{"compound": "Sb2S2Te", "system": "sheet, two layers, parallel, S over Sb", "method": "r²SCAN+D3(BJ)", "ionization potential [eV]": 5.95}
{"compound": "SnAt2", "system": "nanosheet", "method": "sX-LDA", "ionization potential [eV]": 6.18}
{"compound": "Po3Bi2", "system": "nanosheet, bilayer, parallel stacking, Po above subsurface Po", "method": "rev-vdW-DF2", "ionization potential [eV]": 4.93}
{"compound": "GaTeSiAs", "system": "nanosheet, 180°-twisted bilayer, Te-on-As stacking", "method": "HSE12", "remark": "doubtful", "ionization potential [eV]": 6.04}
{"compound": "SiS2", "system": "nanosheet, 2L, θ = 180°, S aligned over a deeper S atom", "method": "r²SCAN+D4", "ionization potential [eV]": 6.71}
{"compound": "Sb2SSe2", "system": "nanosheet", "method": "r²SCAN+D4", "ionization potential [eV]": 5.57}
{"compound": "LaFI2", "system": "sheet, two layers, turned 180°, I over F", "method": "HSE12", "ionization potential [eV]": 7.37}
{"compound": "SrH2S2", "system": "nanosheet, two monolayers in the same orientation, hydrogen above sulfur", "method": "HSE06+D3", "ionization potential [eV]": 5.98}